First-principles data

Within HSE06 on r2SCAN geometries, an O atom (bonded to 2 In and 2 Ga; 2.52 Å from the defect) at interstitial H (charge -1; as H on metal; nearest metals Ga at 1.7 Å, In at 1.9 Å, In at 2.9 Å, In at 3.2 Å and Ga at 3.6 Å) in amorphous In-Ga oxide (In:Ga = 2:1) (remark: such values missed their lab check; a learned potential made the glass; usually not the lowest form at this charge) is found to have a nuclear quadrupole coupling constant C_Q of ¹⁷O of -2.21 MHz.
Within r2SCAN, an O atom (bonded to 2 In and 1 Ga; 3.01 Å from the defect) at an O vacancy holding one H (charge +1; as H on metal; the missing O was bonded to 3 Ga; nearest metals Ga at 1.7 Å, Ga at 2.0 Å, Ga at 2.3 Å, Ga at 3.3 Å and In at 3.5 Å) in amorphous In-Ga oxide (In:Ga = 1:1) (remark: such values missed their lab check; a learned potential made the glass) is found to have a nuclear quadrupole coupling constant C_Q of ¹⁷O of 4.40 MHz and an EFG asymmetry parameter η of 0.42.
Within HSE06 on r2SCAN geometries, an O atom (bonded to 1 Ga and 2 Zn; 2.73 Å from the defect) at an O vacancy with two H 3.4 and 5.8 Å away (charge +2; as one H on metal and a hydroxyl; the missing O was bonded to 2 Ga and 1 Zn; the metals nearest to the vacant site are Ga at 1.7 Å, Ga at 2.0 Å, Zn at 2.2 Å, Ga at 3.3 Å and Zn at 3.4 Å) in amorphous gallium zinc oxide with an atomic Ga:Zn ratio of 2:1 (remark: such values missed their lab check; a learned potential made the glass; includes a lasting rearrangement of the glass) is found to have a nuclear quadrupole coupling constant C_Q of ¹⁷O of 5.40 MHz.
Within r2SCAN, an O atom (neighbours Ga at 1.85 Å (which has 4 O), Ga at 1.88 Å (4 O), Ga at 1.89 Å (4 O); 2.5 Å from the defect) at an O vacancy holding one H (charge +1; as H on metal; the missing O was bonded to 3 Ga; nearest metals Ga at 1.8 Å, Ga at 2.0 Å, Ga at 2.5 Å, Ga at 3.4 Å and In at 3.6 Å) in amorphous 1:4:1 indium-gallium-zinc oxide (remark: such values missed their lab check; a learned potential made the glass) is found to have a nuclear quadrupole coupling constant C_Q of ¹⁷O of 5.31 MHz and an EFG asymmetry parameter η of 0.27.
An O atom (bonded to 3 In and 1 Ga; 3.10 Å from the defect) at an O vacancy holding one H (charge +1; as H on metal; the missing O was bonded to 4 In; nearest metals In at 2.0 Å, In at 2.2 Å, In at 2.2 Å, In at 2.3 Å and Ga at 3.3 Å) in amorphous 3:2:1 indium-gallium-zinc oxide was studied in LAK on r2SCAN geometries (remark: such values missed their lab check; a learned potential made the glass; the sign means little, as η is near 1), where its nuclear quadrupole coupling constant C_Q of ¹⁷O equals -1.92 MHz.
An O atom (bonded to 2 In and 1 Ga; 3.13 Å from the defect) at an O vacancy holding two H (charge +2; as one H on metal and a hydroxyl; the missing O was bonded to 3 Ga; nearest metals Ga at 2.0 Å, Ga at 2.1 Å, Ga at 2.3 Å, Ga at 2.8 Å and Ga at 3.1 Å) in amorphous indium gallium oxide with an atomic In:Ga ratio of 1:2 was studied in HSE06 on r2SCAN geometries (remark: such values missed their lab check; a learned potential made the glass), where its nuclear quadrupole coupling constant C_Q of ¹⁷O equals 5.80 MHz.
An O atom (bonded to 3 In; 2.62 Å from the defect) at an O vacancy (charge +2; the missing O was bonded to 4 In; nearest metals In at 2.1 Å, In at 2.4 Å, In at 2.6 Å, In at 3.1 Å and In at 3.1 Å) in amorphous indium zinc oxide with an atomic In:Zn ratio of 5:1 was studied in HSE06 on r2SCAN geometries (remark: such values missed their lab check; a learned potential made the glass), where its nuclear quadrupole coupling constant C_Q of ¹⁷O equals 5.51 MHz.
Within HSE06 on r2SCAN geometries, an O atom (bonded to 4 In; 3.39 Å from the defect) at an O vacancy (charge 0; the missing O was bonded to 4 In; nearest metals In at 1.5 Å, In at 2.2 Å, In at 2.2 Å, In at 2.5 Å and In at 3.7 Å) in amorphous indium gallium oxide with an atomic In:Ga ratio of 3:1 (remark: such values missed their lab check; a learned potential made the glass) is found to have a nuclear quadrupole coupling constant C_Q of ¹⁷O of -1.89 MHz.
Within HSE06 on r2SCAN geometries, an O atom (bonded to 1 In, 1 Ga and 1 Zn; 3.97 Å from the defect) at an O vacancy (charge 0; the missing O was bonded to 1 In and 2 Ga; nearest metals In at 1.3 Å, Ga at 1.8 Å, Ga at 2.4 Å, In at 3.3 Å and Zn at 3.5 Å) in amorphous 2:3:1 indium-gallium-zinc oxide (remark: such values missed their lab check; a learned potential made the glass) is found to have a nuclear quadrupole coupling constant C_Q of ¹⁷O of 5.30 MHz.
Within HSE06 on r2SCAN geometries, an O atom (bonded to 3 Ga and 1 Zn at 1.86 to 2.24 Å) in amorphous 1:2:1 indium-gallium-zinc oxide (defect-free, quenched sample 7) (remark: such values missed their lab check; a learned potential made the glass) is found to have a nuclear quadrupole coupling constant C_Q of ¹⁷O of 3.47 MHz.
Within r2SCAN, an O atom (bonded to 2 In and 1 Ga at 1.93 to 2.20 Å) in a-InGaZnO$_{4}$ (cooling rate 3 K/ps) (defect-free, quenched sample 6) (remark: such values missed their lab check; a learned potential made the glass) is found to have a nuclear quadrupole coupling constant C_Q of ¹⁷O of 3.82 MHz and an EFG asymmetry parameter η of 0.66.
An O atom (bonded to 2 In, 1 Ga and 1 Zn; 2.72 Å from the defect) at an O vacancy with one H 2.6 Å away (charge -1; as H on metal; the missing O was bonded to 2 In and 2 Zn; the metals nearest to the vacant site are Zn at 1.6 Å, In at 1.9 Å, In at 2.1 Å, Zn at 2.5 Å and Zn at 3.5 Å) in amorphous 2:1:1 indium-gallium-zinc oxide was studied in HSE06 on r2SCAN geometries (remark: such values missed their lab check; a learned potential made the glass; metals trap two of the electrons, and in HSE06 such forms are almost never as stable as charge +1), where its nuclear quadrupole coupling constant C_Q of ¹⁷O equals -3.11 MHz.
Within HSE06 on r2SCAN geometries, an O atom (bonded to 3 In and 1 Ga; 3.86 Å from the defect) at an O vacancy (charge 0; the missing O was bonded to 1 In and 2 Zn; nearest metals Zn at 1.7 Å, Zn at 1.8 Å, In at 1.8 Å, In at 3.2 Å and Ga at 3.5 Å) in amorphous 3:1:2 indium-gallium-zinc oxide (remark: such values missed their lab check; a learned potential made the glass) is found to have a nuclear quadrupole coupling constant C_Q of ¹⁷O of -2.60 MHz.
An O atom (of a hydroxyl; neighbours Zn at 2.04 Å (which has 4 O), Zn at 2.07 Å (4 O), In at 2.36 Å (5 O); H at 0.966 Å; 0.97 Å from the defect) at an O vacancy holding two H (charge +2; as one H on metal and a hydroxyl; the missing O was bonded to 1 In, 1 Ga and 2 Zn; nearest metals Zn at 2.0 Å, Zn at 2.0 Å, In at 2.2 Å, Ga at 2.4 Å and Zn at 3.4 Å) in amorphous In-Ga-Zn oxide (In:Ga:Zn = 1:1:2) was studied in LAK on r2SCAN geometries (remark: such values missed their lab check; a learned potential made the glass), where its nuclear quadrupole coupling constant C_Q of ¹⁷O equals -7.05 MHz and its EFG asymmetry parameter η equals 0.25.
Within HSE06 on r2SCAN geometries, an O atom (bonded to 2 In and 2 Zn at 2.02 to 2.10 Å) in amorphous 3:1:1 indium-gallium-zinc oxide (defect-free, quenched sample 5) (remark: such values missed their lab check; a learned potential made the glass) is found to have a nuclear quadrupole coupling constant C_Q of ¹⁷O of 2.36 MHz.
Within r2SCAN, an O atom (bonded to 3 In at 2.12 to 2.16 Å) in amorphous indium zinc oxide with an atomic In:Zn ratio of 1:1 (defect-free, quenched sample 7) (remark: such values missed their lab check; a learned potential made the glass) is found to have a nuclear quadrupole coupling constant C_Q of ¹⁷O of 4.61 MHz and an EFG asymmetry parameter η of 0.32.
An O atom (bonded to 2 Ga and 1 Zn; 3.67 Å from the defect) at an O vacancy with one H 2.8 Å away (charge -1; as H on metal; the missing O was bonded to 2 Ga and 1 Zn; the metals nearest to the vacant site are Ga at 1.5 Å, Zn at 1.9 Å, Ga at 2.1 Å, Zn at 3.3 Å and Ga at 3.4 Å) in amorphous gallium zinc oxide with an atomic Ga:Zn ratio of 1:1 was studied in LAK on r2SCAN geometries (remark: such values missed their lab check; a learned potential made the glass; metals trap two of the electrons), where its nuclear quadrupole coupling constant C_Q of ¹⁷O equals 5.43 MHz.
An O atom (bonded to 1 In and 2 Ga at 1.83 to 2.07 Å) in amorphous indium gallium oxide with an atomic In:Ga ratio of 1:5 (defect-free, quenched sample 6) was studied in HSE06 on r2SCAN geometries (remark: such values missed their lab check; a learned potential made the glass), where its nuclear quadrupole coupling constant C_Q of ¹⁷O equals 4.76 MHz.
An O atom (bonded to 4 Zn; 2.76 Å from the defect) at an O vacancy (charge +2; the missing O was bonded to 1 Ga and 3 Zn; nearest metals Zn at 2.3 Å, Zn at 2.8 Å, Zn at 3.3 Å, Zn at 3.3 Å and Zn at 3.6 Å) in amorphous gallium zinc oxide with an atomic Ga:Zn ratio of 1:2 was studied in LAK on r2SCAN geometries (remark: such values missed their lab check; a learned potential made the glass; includes a lasting rearrangement of the glass), where its nuclear quadrupole coupling constant C_Q of ¹⁷O equals 1.93 MHz.
An O atom (bonded to 1 In, 1 Ga and 1 Zn; 2.68 Å from the defect) at an O vacancy holding two H (charge +2; as one H on metal and a hydroxyl; the missing O was bonded to 1 In, 1 Ga and 1 Zn; nearest metals Ga at 1.7 Å, In at 2.3 Å, Zn at 2.4 Å, In at 3.3 Å and Zn at 3.4 Å) in amorphous 2:1:2 indium-gallium-zinc oxide was studied in HSE06 on r2SCAN geometries (remark: such values missed their lab check; a learned potential made the glass), where its nuclear quadrupole coupling constant C_Q of ¹⁷O equals 5.85 MHz.
Within LAK on r2SCAN geometries, an O atom (bonded to 4 In; 2.68 Å from the defect) at an O vacancy (charge +2; the missing O was bonded to 4 In; nearest metals In at 2.4 Å, In at 2.4 Å, In at 2.4 Å, In at 2.5 Å and In at 3.1 Å) in amorphous In2O3 (remark: such values missed their lab check; a learned potential made the glass) is found to have a nuclear quadrupole coupling constant C_Q of ¹⁷O of 1.80 MHz.
An O atom (bonded to 2 In and 1 Zn; 1.54 Å from the defect) at interstitial H (charge -1; as a hydroxyl; nearest metals In at 2.6 Å, In at 2.6 Å, In at 2.7 Å, In at 2.8 Å and In at 3.1 Å) in amorphous 10:1:1 indium-gallium-zinc oxide was studied in LAK on r2SCAN geometries (remark: such values missed their lab check; a learned potential made the glass; it may ionize in a larger cell; metals trap two of the electrons, and in HSE06 such forms are almost never as stable as charge +1; the sign means little, as η is near 1), where its nuclear quadrupole coupling constant C_Q of ¹⁷O equals 4.61 MHz.
An O atom (bonded to 3 Ga; to 4 Ga without the defect; 3.92 Å from the defect) at interstitial H (charge -1; as H on metal; nearest metals Ga at 1.6 Å, Ga at 1.9 Å, Ga at 2.9 Å, Ga at 3.0 Å and Ga at 3.4 Å) in amorphous Ga$_{2}$O$_{3}$ was studied in r2SCAN (remark: such values missed their lab check; a learned potential made the glass; usually not the lowest form at this charge; includes a lasting rearrangement of the glass; the sign means little, as η is near 1), where its nuclear quadrupole coupling constant C_Q of ¹⁷O equals 3.82 MHz and its EFG asymmetry parameter η equals 0.91.
An O atom (bonded to 1 Ga and 3 Zn; 2.79 Å from the defect) at an O vacancy (charge 0; the missing O was bonded to 4 Zn; nearest metals Zn at 1.5 Å, Zn at 1.7 Å, Zn at 2.4 Å, Zn at 2.9 Å and Zn at 3.0 Å) in amorphous gallium zinc oxide with an atomic Ga:Zn ratio of 1:5 was studied in LAK on r2SCAN geometries (remark: such values missed their lab check; a learned potential made the glass; includes a lasting rearrangement of the glass), where its nuclear quadrupole coupling constant C_Q of ¹⁷O equals -1.47 MHz.
An O atom (bonded to 2 Ga and 1 Zn; 3.17 Å from the defect) at interstitial H (charge -1; as a hydroxyl; nearest metals Zn at 2.2 Å, Ga at 2.6 Å, Ga at 2.7 Å, Ga at 2.8 Å and Ga at 2.9 Å) in amorphous gallium zinc oxide with an atomic Ga:Zn ratio of 5:1 was studied in r2SCAN (remark: such values missed their lab check; a learned potential made the glass; metals trap two of the electrons; includes a lasting rearrangement of the glass), where its nuclear quadrupole coupling constant C_Q of ¹⁷O equals 5.98 MHz and its EFG asymmetry parameter η equals 0.70.
Within r2SCAN, an O atom (neighbours Ga at 1.78 Å (which has 4 O), Zn at 1.91 Å (5 O), Zn at 1.93 Å (3 O); 2.75 Å from the defect) at an O vacancy holding one H (charge -1; as H on metal; the missing O was bonded to 2 Ga and 1 Zn; nearest metals Ga at 1.5 Å, Ga at 1.7 Å, Zn at 2.3 Å, Ga at 3.2 Å and Ga at 3.3 Å) in amorphous In-Ga-Zn oxide (In:Ga:Zn = 1:3:2) (remark: such values missed their lab check; a learned potential made the glass; metals trap two of the electrons, and in HSE06 such forms are almost never as stable as charge +1) is found to have a nuclear quadrupole coupling constant C_Q of ¹⁷O of 4.25 MHz and an EFG asymmetry parameter η of 0.36.
An O atom (bonded to 3 In and 1 Zn; 3.36 Å from the defect) at interstitial H (charge +1; as a hydroxyl; nearest metals Zn at 2.5 Å, In at 2.6 Å, In at 2.6 Å, Zn at 2.7 Å and In at 2.8 Å) in amorphous indium zinc oxide with an atomic In:Zn ratio of 2:1 was studied in LAK on r2SCAN geometries (remark: such values missed their lab check; a learned potential made the glass), where its nuclear quadrupole coupling constant C_Q of ¹⁷O equals -1.60 MHz.
Within r2SCAN, an O atom (bonded to 1 In and 3 Zn; 2.75 Å from the defect) at interstitial H (charge +1; as a hydroxyl; nearest metals Zn at 2.4 Å, In at 2.5 Å, Zn at 2.5 Å, In at 2.6 Å and Zn at 3.0 Å) in amorphous indium zinc oxide with an atomic In:Zn ratio of 1:3 (remark: such values missed their lab check; a learned potential made the glass) is found to have a nuclear quadrupole coupling constant C_Q of ¹⁷O of -2.68 MHz and an EFG asymmetry parameter η of 0.46.
Within LAK on r2SCAN geometries, an O atom (bonded to 2 In and 1 Zn; to 3 In and 1 Zn without the defect; 2.53 Å from the defect) at an O vacancy holding one H (charge -1; as H on metal; the missing O was bonded to 3 In and 1 Zn; nearest metals Zn at 1.7 Å, In at 1.9 Å, In at 2.7 Å, Zn at 3.1 Å and In at 3.2 Å) in amorphous 5:1:6 indium-gallium-zinc oxide (remark: such values missed their lab check; a learned potential made the glass; metals trap two of the electrons, and in HSE06 such forms are almost never as stable as charge +1) is found to have a nuclear quadrupole coupling constant C_Q of ¹⁷O of -2.89 MHz.